{"compound": "low-density a-InGaZnO4 (ρ = 4.75 g/cm³)", "system": "O atom (bonded to 1 In and 2 Ga; 2.67 Å from the defect) at an O vacancy holding one H (charge +1; as H on metal; the missing O was bonded to 2 In and 1 Ga; nearest metals Ga at 1.9 Å, In at 2.1 Å, In at 2.5 Å, Ga at 3.3 Å and In at 3.7 Å)", "method": "DFT (r2SCAN)", "remark": "such values missed their lab check; a learned potential made the glass", "¹⁷O C_Q [MHz]": 5.35, "ηQ": 0.40}